crystal, symmetry, case, functional, remark, result
Ge3 S1 Se1 Te1(0 1 0) slab, "Cm, No. 8", d_slab = 4.0 Å, rev-vdW-DF2, doubtful: it includes the strain energy of another functional's geometry, E_surf 0.35 J m-2
ordered PtSSe0.5Te0.5, "Cm, No. 8", -, PET-OMat-S (machine-learned potential), doubtful: it relaxed to a cell whose proportions differ from the given one's by over 8%, E_f -0.36 eV per atom
Ni2 O8 Si1 Ti1 Zn2, "Imm2, No. 44", -, HSE06, doubtful: it includes the strain energy of another functional's geometry, mixing enthalpy with respect to F-43m Ni4TiSiO8 and F-43m Zn4TiSiO8 0.427 meV atom⁻¹
Co2 Cu1, "P2/m, No. 10", -, PBEsol, -, average volume per atom 10.7 Å^3/atom
HfMoN2, P-6m2, "(11-20) surface, 4.5 Å film", MACE-MPA-0 (machine-learned potential), -, E_surf 1.35 J m-2
LaYScTl9, P3m1, -, PBEsol, -, density of electronic states g(E) within roughly 0.4 eV on either side of the Fermi level 0.537 states/eV per atom; mixing enthalpy with respect to P-3m1 La2ScTl9 and P-3m1 Y2ScTl9 0.031 meV atom⁻¹
TiW, Cmmm, "(100) surface, 7.8 Å film", PBEsol, -, ⟨d_NN⟩ 2.622 angstrom; separation of the film's two opposite outermost atomic planes 6.170 angstrom; minimum distance between any two atoms 2.564 angstrom
ordered In0.5Ga0.5S0.5Se0.5, "R3m, No. 160", "I-for-Se substitution, on 1 of 7 sublattice sites", MACE-MPA-0+D3(BJ) (machine-learned potential), -, energy of substitution -0.13 eV